DFT results

LDA gives trilithium niobate (No. 139) (remark: doubtful: it includes the strain energy of another functional's geometry) a heat of formation of -2.7 eV per atom.

r2SCAN gives La3YAu4Pb4 (No. 12) a heat of formation of -0.8 eV per atom.

r2SCAN predicts that CaRuCuSi2 (No. 5) has a heat of formation of -0.6 eV per atom.

optPBE-vdW gives Au3Ag2Zn (No. 65) (remark: doubtful: it includes the strain energy of another functional's geometry) a heat of formation of -0.1 eV per atom.

HSE06 gives CoNi4 (No. 139) (remark: doubtful: it includes the strain energy of another functional's geometry) a heat of formation of 0.0 eV per atom.

PBEsol predicts that Co3PdPtNi3 (No. 69) has a heat of formation of 0.0 eV per atom.

PET-OMat-S (machine-learned potential) predicts that CoPtSn8 (No. 21) has a heat of formation of -0.2 eV per atom.

OFR2 gives FePt2 (No. 141) (remark: not the ground state; doubtful: it includes the strain energy of another functional's geometry) a heat of formation of -0.2 eV per atom.

LDA gives MgCu2SiSe4 (No. 121) a heat of formation of -0.5 eV per atom.

r2SCAN gives HfAuF6 (Fm-3m) a heat of formation of -2.8 eV per atom.

PBEsol predicts that RuMo4Ni (No. 156) has a heat of formation of 0.2 eV per atom.

HSE06 gives SrCu2GeS4 (No. 154) (remark: doubtful: it includes the strain energy of another functional's geometry) a heat of formation of -0.9 eV per atom.